## amorphous SiO₂ surface with Si-CH₃ species at an areal density of 4.1 nm⁻², C atom (in a molecule with no bond to the surface; bonded to 3 H and N; one of 4 alike) of intact adsorbed Hf(NEtMe)4, coverage 0.69 per nm²
r²SCAN+rVV10 results
remark: one small patch, and a learned potential made the glass
shortest C–H bond: 1.09 Å
largest bonded C–H distance: 1.10 Å
d(C–N): 1.45 Å
vertical offset Δz from the highest non-H atom of the pre-adsorption surface: 4.6 Å

## adsorbate-free Rh (111) facet, C atom (bonded to 2 H, O and C) of intact adsorbed EtOH, coverage 1.01 per nm²
r²SCAN+rVV10 results
shortest C–H bond: 1.09 Å
largest bonded C–H distance: 1.10 Å
d(C–O): 1.45 Å
r(C-C): 1.50 Å
vertical offset Δz from the highest non-H atom of the pre-adsorption surface: 3.1 Å

## adsorbate-free Mo (110) facet, C atom (in C8H10O2Ru; bonded to 3 H and C; one of 2 alike) of reacted tricarbonyl(2,3-dimethylbutadiene)ruthenium (split into C8H10O2Ru (on Mo) and CO (on Mo)), coverage 0.89 per nm²
r²SCAN+rVV10 results
remark: other products may be lower
shortest C–H bond: 1.09 Å
largest bonded C–H distance: 1.10 Å
r(C-C): 1.50 Å
vertical offset Δz from the highest non-H atom of the pre-adsorption surface: 5.0 Å

## bare TiN(100), C atom (bonded to 3 H and C; one of 2 alike) of intact adsorbed acetylacetone (enol), coverage 0.86 per nm²
r²SCAN+rVV10 results
shortest C–H bond: 1.09 Å
largest bonded C–H distance: 1.10 Å
r(C-C): 1.52 Å
vertical offset Δz from the highest non-H atom of the pre-adsorption surface: 3.1 Å

## bare Ru(0001), C atom (in C9H10O3Ru; bonded to 2 H and C, and to 3 Ru of the surface) of reacted tricarbonyl(2,3-dimethylbutadiene)ruthenium (split into C8H10O2Ru (on Ru) and CO (on Ru)), coverage 0.99 per nm²
r²SCAN+rVV10 results
remark: other products may be lower
shortest C–H bond: 1.12 Å
largest bonded C–H distance: 1.15 Å
r(C-C): 1.46 Å
closest C–Ru contact distance to the surface: 2.18 Å
longest C–Ru bond length to the surface: 2.41 Å
vertical offset Δz from the highest non-H atom of the pre-adsorption surface: 1.7 Å

## gaseous (bis(trimethylsilyl)amido)diethylindium (InEt2(hmds)), C atom (bonded to 3 H and Si; C-Si 1.89 Å; one of 2 alike), isolated molecule
r²SCAN+rVV10 results
shortest C–H bond: 1.09 Å
largest bonded C–H distance: 1.10 Å

## gaseous methoxo(methyl)bis(methylcyclopentadienyl)hafnium (Hf(MeCp)2Me(OMe)), C atom (bonded to 3 H and Hf), isolated molecule
r²SCAN+rVV10 results
shortest C–H bond: 1.09 Å
largest bonded C–H distance: 1.10 Å
d(C–Hf): 2.26 Å

## adsorbate-free Ir (111) facet, C atom (in C2H6B; bonded to 3 H and B, and to Ir of the surface) of reacted BMe3 (split into C2H6B (on Ir) and CH3 (on Ir)), coverage 0.98 per nm²
r²SCAN+rVV10 results
remark: other products may be lower
shortest C–H bond: 1.09 Å
largest bonded C–H distance: 1.14 Å
d(C–B): 1.63 Å
C(adsorbate)-Ir(surface) bond distance: 2.40 Å
vertical offset Δz from the highest non-H atom of the pre-adsorption surface: 2.4 Å

## hydrogen-passivated Si₀.₅Ge₀.₅(100)-2×1 surface (one H on each dimer atom), C atom (in C6H18N3Zr; bonded to 3 H and N; one of 6 alike) of the adsorbed product of the step Si-H* + Zr(NMe2)4 → Si-Zr(NMe2)3* + HNMe2, coverage 0.82 per nm²
r²SCAN+rVV10 results
remark: one random arrangement of the alloy; the product may have lower forms
shortest C–H bond: 1.09 Å
largest bonded C–H distance: 1.10 Å
d(C–N): 1.44 Å
vertical offset Δz from the highest non-H atom of the pre-adsorption surface: 4.6 Å

## clean NiAl(110), C atom (in C2H3O; bonded to 3 H and C) of reacted acetic acid (split into C2H3O (on Al and Ni) and OH (on Al and Ni)), coverage 1.08 per nm²
r²SCAN+rVV10 results
remark: other products may be lower
shortest C–H bond: 1.09 Å
largest bonded C–H distance: 1.10 Å
r(C-C): 1.50 Å
vertical offset Δz from the highest non-H atom of the pre-adsorption surface: 2.9 Å

## CoSi₂(111) without adsorbates, its outer trilayer consisting of one Co plane between two Si planes, C atom (bonded to 2 H, N and C; one of 4 alike) of intact adsorbed Hf(NEtMe)4, coverage 0.91 per nm²
r²SCAN+rVV10 results
shortest C–H bond: 1.08 Å
largest bonded C–H distance: 1.10 Å
d(C–N): 1.46 Å
r(C-C): 1.53 Å
vertical offset Δz from the highest non-H atom of the pre-adsorption surface: 5.0 Å

## Ge(100)-p(2×2) (clean, buckled dimers), C atom (in C2H6N; bonded to 3 H and N; one of 2 alike) of the adsorbed product of the step SiMe3(NMe2) → SiMe3* + NMe2*, coverage 0.78 per nm²
r²SCAN+rVV10 results
remark: the product may have lower forms
shortest C–H bond: 1.09 Å
largest bonded C–H distance: 1.10 Å
d(C–N): 1.45 Å
vertical offset Δz from the highest non-H atom of the pre-adsorption surface: 1.5 Å